{"formula": "Ti₃NbTc₄", "sg": "I4/mmm", "xc": "DFT (r2SCAN)", "enthalpy of formation [eV atom⁻¹]": -0.53}
{"formula": "IrAsTe", "sg": "P213", "xc": "r2SCAN+rVV10", "enthalpy of formation [eV atom⁻¹]": -0.51}
{"formula": "Ni₂RuSi₆", "sg": "P-3m1", "xc": "DFT (r2SCAN)", "crystal density [g/cm³]": 5.26, "E_hull (compound itself excluded from the hull) [meV atom⁻¹]": 69, "cohesive energy [eV atom⁻¹]": 5.20, "N(EF) [per eV per atom]": 0.25}
{"formula": "Ti2Ge", "sg": "P63/mmc", "xc": "the RPA on formation and cohesion (on r2SCAN's orbitals)", "RPA cohesive energy [eV atom⁻¹]": 4.92}
{"formula": "Pb15Zr16O45(TeO3)", "sg": "C2", "xc": "hybrid DFT (HSE06)", "enthalpy of formation [eV atom⁻¹]": -2.50}
{"formula": "Mg₂GeSeBrCl₃", "sg": "P-3m1", "case": "S_Cl", "xc": "the study of a defect (r2SCAN+rVV10, against HSE06's band edges, with one trapped carrier's self-interaction removed)", "defect formation enthalpy at mid-gap EF under the growth conditions most favourable to the defect [eV]": -0.01}
{"formula": "B3AsO6", "sg": "Pa-3", "xc": "DFT (r2SCAN)", "volume per atom [Å³ per atom]": 16.8}
{"formula": "NbNi₆Si", "sg": "Pm-3m", "xc": "DFT (r2SCAN)", "volume per atom [Å³ per atom]": 11.2}
{"formula": "MgHfF6", "sg": "R-3", "xc": "DFT (r2SCAN)", "bulk modulus B0 [GPa]": 12}
{"formula": "Fe₈Ga(010)", "sg": "C2/m", "xc": "DFT (r2SCAN)", "work function φ [eV]": 4.76}
{"formula": "Be₄ZrN₄", "sg": "P2/c", "xc": "hybrid DFT (HSE06)", "hole Fermi surface complexity factor (HSE06)": 1.7, "HSE06 hole effective mass along the lightest direction [m_e]": 0.59, "mh* in the heaviest direction (HSE06) [m_e]": 3.82, "smallest HSE06-calculated vertical energy distance from the hole band to the next band near the VB edge [eV]": 0.03, "assured HSE06 complexity factor for holes": 1.7, "assured HSE06 hole DOS effective mass [m_e]": 1.74}
{"formula": "Cs₂HfNiAs₂", "sg": "P-4m2", "xc": "r2SCAN+rVV10", "volume per atom [Å³ per atom]": 35.9}
{"formula": "Cs₂YSb₄O₁₂F", "sg": "R-3", "xc": "r2SCAN+rVV10", "modulus of rigidity [GPa]": 27, "Young's modulus (Y) [GPa]": 67}
{"formula": "K₃CuS₂", "sg": "R-3c", "xc": "r2SCAN+rVV10", "calculated energy band gap [eV]": 2.51}
{"formula": "Cs₂Rb₃Sr₂Ta₂O₈F₃", "sg": "C2/m", "xc": "PBE0", "magnetic moment per atom [Bohr magnetons per atom]": 0.00}
{"formula": "Chevrel-phase SnMo₆S₈", "case": "V_S×, at the S-rich extreme", "xc": "DFT (r2SCAN)", "E_f [eV]": 2.74}
{"formula": "thulium carbodiimide", "sg": "R-3c", "xc": "DFT (r2SCAN)", "electron effective mass m* [m_e]": 1.84}
{"formula": "CuCdZnTe₃", "sg": "Cm", "xc": "r2SCAN+rVV10", "bulk modulus B0 [GPa]": 52}
{"formula": "Sc₃NiPt₂(10-13)", "sg": "P-3m1", "case": "spin polarisation off", "xc": "DFT (r2SCAN)", "E_surf [J/m²]": 1.43}
{"formula": "BeV2F12", "sg": "P21", "xc": "r2SCAN+U+rVV10", "volume per atom [Å³ per atom]": 10.9}
{"formula": "Lu4ZrN4", "sg": "C2/m", "case": "interstitial H", "xc": "DFT (r2SCAN)", "binding energy of a single interstitial H atom [eV]": 0.72, "ΔV_rel(H_i) [Å^3]": -1.0, "change in the cell's net magnetic moment due to a single hydrogen interstitial [μB]": 0.00}
{"formula": "GaThO", "sg": "Cmcm", "xc": "DFT (PBEsol)", "magnetic moment per atom [Bohr magnetons per atom]": 0.00}
{"formula": "WNiBe", "sg": "Ama2", "xc": "DFT (r2SCAN)", "enthalpy of formation [eV atom⁻¹]": -0.21}
{"formula": "CsNb19Sb5Te4", "sg": "P4mm", "xc": "r2SCAN+rVV10", "crystal density [g/cm³]": 6.91, "E_hull (compound itself excluded from the hull) [meV atom⁻¹]": 227, "cohesive energy [eV atom⁻¹]": 5.54, "N(EF) [per eV per atom]": 0.68}